Ca2Rh2GaSn3 (Cm) was studied in r2SCAN, where its elastic constant (C44) equals 66.9 GPa, its elastic constant (C55) equals 41.9 GPa, its elastic constant (C66) equals 32.0 GPa, its elastic constant (C15) equals -2.5 GPa, its elastic constant (C25) equals 0.2 GPa and its elastic constant (C35) equals -1.9 GPa.

Within r2SCAN+rVV10, Ba6AuP3 (P21/m) is found to have an electrons per atom (filled shells, Ba 5p) of 6.0, a band centre from the valence band top (filled shells, Ba 5p) of -14.17 eV, an electrons per atom (filled shells, Au 5d) of 9.9, a band centre from the valence band top (filled shells, Au 5d) of -4.50 eV, an electrons per atom (filled shells, P 3p) of 4.9 and a band centre from the valence band top (filled shells, P 3p) of -1.92 eV.

Within r2SCAN, BaPd2InSb (P4/nmm) is found to have a density of 7.95 g/cm³.

Within r2SCAN+U+rVV10, PbInVCl6 (P312) is found to have an electron mass (in the ab plane) of 8.4 m_e and an electron mass (along c) of 4.7 m_e.

Within r2SCAN+U, BaMn2(PO4)2 (I41/acd) is found to have a formation energy of -2.7 eV/atom.

NiAgZn2 (P4/mmm) was studied in r2SCAN, where its nearest neighbours (Ni–Zn) equals 2.48 Å and its nearest neighbours (Ag–Ag) equals 2.79 Å.

LiMnP (P4/nmm) was studied in r2SCAN, where its formation energy equals -0.8 eV/atom.

CaRh2CuB (P4/mmm) was studied in r2SCAN, where its elastic constant (C11) equals 302 GPa, its elastic constant (C12) equals 114 GPa, its elastic constant (C13) equals 68.6 GPa, its elastic constant (C33) equals 252 GPa, its elastic constant (C44) equals 31.6 GPa and its elastic constant (C66) equals 82.5 GPa.

Ba2CaPd4Bi3 (P-4m2) was studied in r2SCAN+rVV10, where its density equals 8.68 g/cm³.

Within r2SCAN+rVV10, Y6BiAs4 (Cmcm) is found to have a states at the Fermi level of 0.34 per eV per atom.

Within r2SCAN+rVV10, Cs3Dy2ScTe6 (C2/m) is found to have a distance to the next valence band of 0.00 eV.

Within r2SCAN, TaNbNiP (P21/m) is found to have an interband ε2 (0.5 eV) of 39, an interband ε2 (0.75 eV) of 32, an interband ε2 (1 eV) of 30, an interband ε2 (1.25 eV) of 29, an interband ε2 (1.5 eV) of 29 and an interband ε2 (2 eV) of 23.